Calculated properties

Calculations on amorphous BN (sp²-bonded) containing one interstitial In atom (midgap Fermi level) with DD-PBE0 on r²SCAN geometries (remark: not checked against measurements; the glass is a bond-switching model) yield a stable charge state q of 1 e.

Calculations on an extra Ca atom in organosilicate glass (SiCOH) with one methyl group to three Si (Fermi level at mid-gap) with PBEsol on r²SCAN geometries (remark: not checked against measurements; the glass is a bond-switching model) yield a stable charge state q of 2 e.

Calculations on Cs dissolved interstitially in low-k organosilicate glass (SiCOH) with two CH3 groups for every three Si (midgap Fermi level) with PBEsol on r²SCAN geometries (remark: not checked against measurements; the glass is a bond-switching model) yield a stable charge state q of 1 e.

With r²SCAN, we obtain for interstitial Mo in amorphous TiO2 (midgap Fermi level) (remark: not checked against measurements; a learned potential made the glass) a stable charge state q of 6 e.

With HSE06 on r²SCAN geometries, we obtain for interstitial Cu in amorphous As2Se3 (midgap Fermi level) (remark: the same calculation in r2SCAN missed its lab check; a learned potential made the glass; no lower charge was tried; the guest binds to a flaw of the glass in some cells) a stable charge state q of -1 e.

With HSE06 on r²SCAN geometries, we obtain for an Mg-atom interstitial in amorphous SiCN:H film material with hydrogen concentration of 39 at.% (midgap Fermi level) (remark: not checked against measurements; the glass is a bond-switching model; no lower charge was tried) a stable charge state q of 0.00 e.

With HSE06 on r²SCAN geometries, we obtain for Mg interstitial at the 90° Shockley partial dislocation in Si (elemental silicon) in No. 227 (Burgers vector 1/6⟨112⟩, line along ⟨110⟩, glide plane (111), core structure: glide set, with the double-period reconstruction, one defect per 15.4 Å of line) (remark: not checked against measurements) an equilibrium charge state q at the dislocation core for EF = E_VBM + Eg/2 of 1 e, an equilibrium charge state q in the bulk for EF = E_VBM + Eg/2 of 2 e, an ε(+2/+1) − E_VBM,bulk at the core of 0.52 eV, an ε(+1/0) − E_VBM,bulk at the core of 0.86 eV and a +2/+1 charge-state transition energy in the bulk crystal, away from the dislocation, referenced to the bulk valence band edge of 0.92 eV.

With PBEsol on r²SCAN geometries, we obtain for Sr dissolved interstitially in low-k organosilicate glass (SiCOH) with two CH3 groups for every three Si (midgap Fermi level) (remark: not checked against measurements; the glass is a bond-switching model) a stable charge state q of 2 e.

Calculations on an extra Co atom in amorphous InGaZnO4 (Fermi level at mid-gap) with r²SCAN (remark: not checked against measurements; a learned potential made the glass) yield a stable charge state q of 2 e.

Calculations on an extra Cu atom in hydrogenated amorphous carbon (a-C:H) with 36% H (Fermi level at mid-gap) with PBEsol on r²SCAN geometries (remark: not checked against measurements; the glass is a bond-switching model) yield a stable charge state q of 0.00 e.

With HSE06 on r²SCAN geometries, we obtain for Na interstitial at the C-core 30° basal Shockley partial dislocation in SiC (carborundum) in No. 186 (4H polytype, Burgers vector 1/3⟨1-100⟩, line along ⟨11-20⟩, glide plane (0001), core structure: glide set, with its core atoms paired along the line, one defect per 12.3 Å of line) (remark: not checked against measurements) an equilibrium charge state q at the dislocation core for EF = E_VBM + Eg/2 of 1 e, an equilibrium charge state q in the bulk for EF = E_VBM + Eg/2 of 1 e and an ε(+1/-1) − E_VBM,bulk at the core of 2.28 eV.

With r²SCAN+rVV10 on r²SCAN geometries, we obtain for one additional Mg atom in a low-density amorphous SiO2 network (midgap Fermi level) (remark: not checked against measurements; the glass is a bond-switching model) a stable charge state q of 2 e.

With HSE06 on r²SCAN geometries, we obtain for one additional Zn atom in a low-density amorphous SiO2 network (midgap Fermi level) (remark: not checked against measurements; the glass is a bond-switching model; no lower charge was tried) a stable charge state q of 0.00 e.

With r²SCAN+rVV10 on r²SCAN geometries, we obtain for interstitial Cu in amorphous GeO2 (midgap Fermi level) (remark: not checked against measurements; a learned potential made the glass) a stable charge state q of 1 e.

With PBEsol on r²SCAN geometries, we obtain for interstitial Cu in amorphous Al2SiO5 (midgap Fermi level) (remark: not checked against measurements; a learned potential made the glass) a stable charge state q of 1 e.

With HSE06 on r²SCAN geometries, we obtain for H-free amorphous silicon oxycarbide (9% C) with one extra Mo atom (midgap Fermi level) (remark: not checked against measurements; the glass is a bond-switching model; no lower charge was tried) a stable charge state q of 0.00 e.

With r²SCAN, we obtain for an interstitial ruthenium impurity in amorphous hydrogenated silicon-rich nitride (SiN:H, 13% H) (midgap Fermi level) (remark: not checked against measurements; the glass is a bond-switching model) a stable charge state q of 0.00 e.

With r²SCAN, we obtain for one extra Pb atom in 7% F fluorosilicate glass (SiOF) (midgap Fermi level) (remark: not checked against measurements; the glass is a bond-switching model) a stable charge state q of 1 e.

With PBEsol on r²SCAN geometries, we obtain for interstitial Li in amorphous Na2Si2O5 (midgap Fermi level) (remark: not checked against measurements; a learned potential made the glass) a stable charge state q of 1 e.

With r²SCAN, we obtain for an In atom dissolved interstitially in amorphous SiOCN with 11% H content (midgap Fermi level) (remark: not checked against measurements; the glass is a bond-switching model) a stable charge state q of 1 e.

With r²SCAN, we obtain for an extra Al atom in hydrogenated amorphous silicon carbide (SiC:H) with 42% H (Fermi level at mid-gap) (remark: not checked against measurements; the glass is a bond-switching model; no lower charge was tried) a stable charge state q of 0.00 e.

With HSE06 on r²SCAN geometries, we obtain for La dissolved interstitially in low-k organosilicate glass (SiCOH) with two CH3 groups for every three Si (midgap Fermi level) (remark: not checked against measurements; the glass is a bond-switching model; a higher charge may be more stable) a stable charge state q of 1 e.

With r²SCAN, we obtain for interstitial K in amorphous Si3N4 (midgap Fermi level) (remark: not checked against measurements; a learned potential made the glass; the guest binds to a flaw of the glass in some cells) a stable charge state q of 1 e.

Calculations on one extra Ir atom in 7% F fluorosilicate glass (SiOF) (midgap Fermi level) with r²SCAN (remark: not checked against measurements; the glass is a bond-switching model) yield a stable charge state q of 0.00 e.

With PBEsol on r²SCAN geometries, we obtain for an extra In atom in ordinary-density amorphous SiO2 built by bond switching (midgap Fermi level) (remark: not checked against measurements; the glass is a bond-switching model) a stable charge state q of 1 e.

With PBEsol on r²SCAN geometries, we obtain for interstitial Mo in amorphous SiO2 (midgap Fermi level) (remark: not checked against measurements; a learned potential made the glass; this method may prefer other sites) a stable charge state q of 1 e.

With HSE06 on r²SCAN geometries, we obtain for interstitial La in amorphous InGaZnO4 (midgap Fermi level) (remark: not checked against measurements; a learned potential made the glass) a stable charge state q of 3 e.

With HSE06 on r²SCAN geometries, we obtain for an interstitial Cu atom in porous organosilicate glass (SiCOH) with two methyls per three Si atoms (midgap Fermi level) (remark: not checked against measurements; the glass is a bond-switching model) a stable charge state q of 1 e.

With r²SCAN+rVV10 on r²SCAN geometries, we obtain for an extra Li atom in OSG (SiCOH) with a CH3:Si ratio of 1:3 (midgap Fermi level) (remark: not checked against measurements; the glass is a bond-switching model) a stable charge state q of 1 e.

With HSE06 on r²SCAN geometries, we obtain for Mn on Ga's site at the As core of the 30° Shockley partial in GaAs in F-43m (Burgers vector 1/6⟨112⟩, line along ⟨110⟩, glide plane (111), core structure: glide set, with its core atoms paired along the line, one defect per 16.0 Å of line) (remark: not checked against measurements) an equilibrium charge state q at the dislocation core for EF = E_VBM + Eg/2 of -1 e, an equilibrium charge state q in the bulk for EF = E_VBM + Eg/2 of -1 e and a 0/-1 charge-state transition energy in the bulk crystal, away from the dislocation, referenced to the bulk valence band edge of 0.09 eV.

Calculations on an extra Rb atom in amorphous Al2O3 (Fermi level at mid-gap) with r²SCAN+rVV10 on r²SCAN geometries (remark: not checked against measurements; a learned potential made the glass) yield a stable charge state q of 1 e.

With r²SCAN+rVV10 on r²SCAN geometries, we obtain for interstitial Co in amorphous CaMgSi2O6 (midgap Fermi level) (remark: not checked against measurements; a learned potential made the glass) a stable charge state q of 2 e.